When Ti6CuAlGa [P-6] is calculated with BEEF-vdW, the density of states within about 0.4 eV of the Fermi level is 1.181 states/eV per atom and the energy of mixing from Ti6CuGa2 and Ti6CuAl2 in the P-62m structure is 0.128 meV/atom.

We ran HSE06 hybrid DFT on monoclinic Ca3La3Pd4 [C2, No. 5] and found that its density of states within about 0.4 eV of the Fermi level is 0.607 states/eV per atom.

We ran HSE06 hybrid DFT on P substituting for N in Cr3CN [Cmcm] (1 in 6) and found that its density of states within about 0.4 eV of the Fermi level is 0.504 states/eV per atom.

When orthorhombic Nb3Te2 [Fmmm, No. 69] is calculated with rev-vdW-DF2, the density of states within about 0.4 eV of the Fermi level is 0.559 states/eV per atom.

We ran HSE06 hybrid DFT on S on the O site (S_O) (3-fold site) in monoclinic CaPt2AuO6 [C2/m, No. 12] (1 in 18) and found that its density of states within about 0.4 eV of the Fermi level is 0.173 states/eV per atom.

When a neutral N vacancy defect (Vac_N) in hexagonal Ta2MoN3 [P-62m, No. 189] (36-atom cell) is calculated with r2SCAN meta-GGA, the density of states within about 0.4 eV of the Fermi level is 0.423 states/eV per atom.

We ran r2SCAN+SOC on tetragonal Y5SnTe4 [I4/m, No. 87] and found that its density of states within about 0.4 eV of the Fermi level is 0.464 states/eV per atom.

We ran DFT (PBEsol) on a neutral Y-on-Pt antisite (site 4 of 4) in Y2Pt9Ag [P4/mmm] (24-atom cell) and found that its density of states within about 0.4 eV of the Fermi level is 0.605 states/eV per atom.

When Hg on the Al site (Hg_Al) (site 1 of 3) in orthorhombic MgLa2Zn3Al4 [C222, No. 21] (1 in 12) is calculated with WC, the density of states within about 0.4 eV of the Fermi level is 0.360 states/eV per atom.

We ran AM05 on a neutral C interstitial in VW3N4 [Pmm2] (32-atom cell) and found that its density of states within about 0.4 eV of the Fermi level is 0.439 states/eV per atom.

When neutral antisite Pt on the Zn sublattice (Pt_Zn) (9-fold site) in hexagonal Pt2Zn3Sn2 [P63/mmc, No. 194] (42-atom cell) is calculated with r2SCAN+SOC, the density of states within about 0.4 eV of the Fermi level is 0.271 states/eV per atom.

We ran r2SCAN+D3(BJ)-ATM on Sc10Ge3Te3 [P-62m] and found that its density of states within about 0.4 eV of the Fermi level is 0.735 states/eV per atom.

We ran DFT (PBEsol) on Sb on the Si site (Sb_Si) in hexagonal ordered Sn0.5Ge0.25Si0.25 [P-6m2, No. 187] (1 in 8) (remark: doubtful) and found that its density of states within about 0.4 eV of the Fermi level is 0.191 states/eV per atom.

We ran rVV10 on a neutral W vacancy defect (Vac_W) (site 1 of 3) in monoclinic NbW3SSe7 [Pm, No. 6] (24-atom cell) (remark: doubtful: the cell, or its vacuum, may be too small for this result) and found that its density of states within about 0.4 eV of the Fermi level is 0.230 states/eV per atom.

When a neutral Mn vacancy defect (Vac_Mn) (next to 3 Al, 6 Mn and 3 Ta) in trigonal Ta2CrMn8Al [P3m1, No. 156] (36-atom cell) is calculated with r2SCAN meta-GGA (remark: doubtful), the density of states within about 0.4 eV of the Fermi level is 0.946 states/eV per atom, the spin polarisation near the Fermi level is -6.92 %, the net spin moment of the cell is 33.75 μB and the largest spin moment on one atom is 3.262 μB.

When rhombohedral Ba3MgY3Se8 [R-3m, No. 166] is calculated with HSE06 hybrid DFT, the density of states within about 0.4 eV of the Fermi level is 0.203 states/eV per atom.

We ran r2SCAN meta-GGA on Zn substituting for In in Ag3In [P63/mmc] (1 in 6) and found that its density of states within about 0.4 eV of the Fermi level is 0.300 states/eV per atom.

We ran optB86b-vdW on an isolated sheet of Mn2Ga2Se5 (remark: not the ground state) and found that its density of states within about 0.4 eV of the Fermi level is 0.270 states/eV per atom, its spin polarisation near the Fermi level is -4.67 % and its largest spin moment on one atom is 4.202 μB.

When Hf on the Zr site (Hf_Zr) (site 2 of 3) in monoclinic Zr3Ta4C7 [Cm, No. 8] (1 in 9) is calculated with BEEF-vdW, the density of states within about 0.4 eV of the Fermi level is 0.276 states/eV per atom.

We ran BEEF-vdW on monoclinic LaPd [P21/m, No. 11] and found that its density of states within about 0.4 eV of the Fermi level is 0.840 states/eV per atom.

We ran DFT (PBEsol) on a neutral As vacancy (site 1 of 3) in Ca2Pt3CuAs4 [P-4m2] (30-atom cell) and found that its density of states within about 0.4 eV of the Fermi level is 0.403 states/eV per atom.

When rutile iridium oxide is calculated with LAK, the density of states within about 0.4 eV of the Fermi level is 0.480 states/eV per atom.

We ran rSCAN on rock-salt indium phosphide [Fm-3m, No. 225] and found that its density of states within about 0.4 eV of the Fermi level is 0.453 states/eV per atom.

We ran DFT (PBEsol) on Pt substituting for Ag in Ag [Fm-3m] (12.5% Pt) and found that its density of states within about 0.4 eV of the Fermi level is 0.260 states/eV per atom.

When In on the Ge site (In_Ge) (site 1 of 2) in hexagonal Mn3Fe3Ge2 [P-6m2, No. 187] (1 in 6) is calculated with r2SCAN meta-GGA, the density of states within about 0.4 eV of the Fermi level is 0.675 states/eV per atom, the spin polarisation near the Fermi level is -36.74 %, the net spin moment of the cell is 54.83 μB and the largest spin moment on one atom is 3.542 μB.

When Co3Rh2PtNi2 [Cm] is calculated with r2SCAN meta-GGA, the density of states within about 0.4 eV of the Fermi level is 0.938 states/eV per atom, the spin polarisation near the Fermi level is -59.01 %, the largest spin moment on one atom is 2.133 μB and the energy of mixing from Co5PtNi2 and Rh5PtNi2 in the Cm structure is -9.523 meV/atom.

We ran mBEEF on neutral antisite W on the Au sublattice (W_Au) in tetragonal WPt6Au [P4/mmm, No. 123] (32-atom cell) and found that its density of states within about 0.4 eV of the Fermi level is 0.699 states/eV per atom.

We ran HSE06 hybrid DFT on HfZr9Ga6O2 [C2/m] (middle pair) and found that its density of states within about 0.4 eV of the Fermi level is 0.418 states/eV per atom.

We ran HSE06 hybrid DFT on Si substituting for Ga in Zr2Pt2GaAl [P-6m2] (1 in 6) and found that its density of states within about 0.4 eV of the Fermi level is 0.517 states/eV per atom.

We ran WC on tetragonal SrRuGe3 [I4mm, No. 107] and found that its density of states within about 0.4 eV of the Fermi level is 0.554 states/eV per atom.

When tetragonal ScZrAl [I4mm, No. 107] is calculated with r2SCAN meta-GGA, the density of states within about 0.4 eV of the Fermi level is 0.765 states/eV per atom.

When cubic ScTaCr4 [F-43m, No. 216] is calculated with r2SCAN meta-GGA, the density of states within about 0.4 eV of the Fermi level is 0.592 states/eV per atom.